Calculations on the (0001) surface of hcp K (P63/mmc) (3.9 Å film) with PBE+D3(BJ) yield a density of states within about 0.2 eV of the Fermi energy of 0.768 states/eV per atom.
Calculations on CrB-type CaSi (Cmcm) with PBE yield a density of states within about 0.2 eV of the Fermi energy of 0.452 states/eV per atom.
With PBE, we obtain for the (100) surface of SrCuNiAs2 (I-4m2) (4.1 Å film) (remark: doubtful) a density of states within about 0.2 eV of the Fermi energy of 0.323 states/eV per atom.
With LDA, we obtain for the (0001) face of Fe₃Co₂ (R3̄m, No. 166) (film 4.1 angstroms in thickness) (remark: doubtful) a density of states within about 0.2 eV of the Fermi energy of 0.965 states/eV per atom and a spin polarisation near the Fermi level of -38.46 %.
Calculations on the (110) surface of beta-brass (CuZn) (Pm-3m) (8.4 Å film) with PBE yield a density of states within about 0.2 eV of the Fermi energy of 0.367 states/eV per atom.
With PBEsol, we obtain for a (110) film of AgSc (about 7 Å thick, with Mg for the outermost Sc) a density of states within about 0.2 eV of the Fermi energy of 0.662 states/eV per atom.
With PBEsol, we obtain for the (110) face of tetrataenite (NiFe) (film 7.0 angstroms in thickness) a density of states within about 0.2 eV of the Fermi energy of 1.072 states/eV per atom, a spin polarisation near the Fermi level of -63.32 % and a maximum spin magnetic moment on a single atom of 2.876 Bohr magnetons.
Calculations on the (110) face of CoAgAl₂ (P4/mmm, No. 123) (film 6.1 angstroms in thickness) with PBEsol yield a density of states within about 0.2 eV of the Fermi energy of 0.718 states/eV per atom and a maximum spin magnetic moment on a single atom of 0.372 Bohr magnetons.
Calculations on the (112̄0) face of Sc₂In (P6₃/mmc, No. 194) (film 7.6 angstroms in thickness) with PBE+D2 yield a density of states within about 0.2 eV of the Fermi energy of 1.419 states/eV per atom.
Calculations on the (010) surface of HfWO4 (Cmmm) (14.0 Å film) with PBE yield a density of states within about 0.2 eV of the Fermi energy of 0.737 states/eV per atom.
With PBEsol, we obtain for the (001) surface of NiB (Cmcm) (5.9 Å film) a density of states within about 0.2 eV of the Fermi energy of 0.329 states/eV per atom.
Calculations on the (100) face of Mo₄Re (C2/m, No. 12) (film 19.1 angstroms in thickness) with optB88-vdW yield a density of states within about 0.2 eV of the Fermi energy of 0.849 states/eV per atom.
Calculations on the (111) face of fcc palladium (film 20.5 angstroms in thickness) with PBEsol yield a density of states within about 0.2 eV of the Fermi energy of 2.280 states/eV per atom.
With optB88-vdW, we obtain for the (010) face of WNbO₄ (Cmmm, No. 65) (film 7.0 angstroms in thickness) a density of states within about 0.2 eV of the Fermi energy of 0.464 states/eV per atom.
Calculations on the (110) face of Ti₄CN₃ (P4/mmm, No. 123) (film 10.6 angstroms in thickness) with r2SCAN yield a density of states within about 0.2 eV of the Fermi energy of 0.422 states/eV per atom.
Calculations on the (110) surface of NaBi (P4/mmm) (7.2 Å film) with r2SCAN (remark: doubtful) yield a density of states within about 0.2 eV of the Fermi energy of 0.786 states/eV per atom.
Calculations on the (110) face of ScGaAl₂P₄ (P4/mmm, No. 123) (film 12.9 angstroms in thickness) with WC yield a density of states within about 0.2 eV of the Fermi energy of 0.349 states/eV per atom.
Calculations on HfZrNbTe6 (Cm) with PBE yield a density of states within about 0.2 eV of the Fermi energy of 0.533 states/eV per atom.
Calculations on the (100) surface of ZrCuInBi (P4/nmm) (8.4 Å film) with PBE yield a density of states within about 0.2 eV of the Fermi energy of 0.618 states/eV per atom.
Calculations on a 2D sheet of ZrSeTe (P3m1, No. 156) (5 ML) with r2SCAN yield a density of states within about 0.2 eV of the Fermi energy of 0.185 states/eV per atom.
Calculations on the (010) face of GeSi₄C (Cm, No. 8) (film 5.4 angstroms in thickness) with PBEsol yield a density of states within about 0.2 eV of the Fermi energy of 0.556 states/eV per atom.
With PBE, we obtain for the (101̄0) face of Ti₂CN (R3̄m, No. 166) (film 3.5 angstroms in thickness) a density of states within about 0.2 eV of the Fermi energy of 0.367 states/eV per atom.
With rev-vdW-DF2, we obtain for 6R-tantalum(IV) sulfide a density of states within about 0.2 eV of the Fermi energy of 0.545 states/eV per atom.
Calculations on the (111) face of face-centered cubic cobalt (film 6.1 angstroms in thickness) with PBE yield a density of states within about 0.2 eV of the Fermi energy of 1.280 states/eV per atom, a spin polarisation near the Fermi level of -77.33 % and a maximum spin magnetic moment on a single atom of 1.768 Bohr magnetons.
With r2SCAN, we obtain for the (110) surface of LiRuGa2 (Fm-3m) (6.4 Å film) a density of states within about 0.2 eV of the Fermi energy of 0.462 states/eV per atom.
Calculations on the (010) face of PtNiGeSi (P2₁/m, No. 11) (film 5.3 angstroms in thickness) with PBEsol yield a density of states within about 0.2 eV of the Fermi energy of 0.564 states/eV per atom.
With PBEsol, we obtain for the (0001) face of hexagonal close-packed yttrium (film 8.4 angstroms in thickness) a density of states within about 0.2 eV of the Fermi energy of 2.186 states/eV per atom.
Calculations on Si₄C₃Ge (Cm, No. 8) with r2SCAN yield a density of states within about 0.2 eV of the Fermi energy of 0.120 states/eV per atom.
Calculations on the (110) surface of L10 FePd (P4/mmm) (3.8 Å film) with PBE yield a density of states within about 0.2 eV of the Fermi energy of 1.078 states/eV per atom, a spin polarisation near the Fermi level of -63.74 % and a maximum spin magnetic moment on a single atom of 3.099 Bohr magnetons.
With WC, we obtain for NiCu₂ (Immm, No. 71) a density of states within about 0.2 eV of the Fermi energy of 0.578 states/eV per atom and a Fermi velocity averaged over the Fermi surface of 4.593 10⁵ m/s.
Calculations on the (010) surface of TiMoCu2 (Pmn21) (9.6 Å film) with PBE yield a density of states within about 0.2 eV of the Fermi energy of 0.883 states/eV per atom.
With PBE, we obtain for a slab model of the (001) surface of ZrNi (about 8 Å thick, with platinum in place of the outermost nickel) a density of states within about 0.2 eV of the Fermi energy of 0.910 states/eV per atom.